We ran PBE+D3(BJ) on a 2D sheet of TiSnSe4 (C2/m) (1L) and found that its work function is 5.71 eV.
We ran DFT-PBEsol on a PtSeTe(11-20) slab (P3m1) (3.9 Å thick layer) and found that its electron affinity (EA) is 4.22 eV.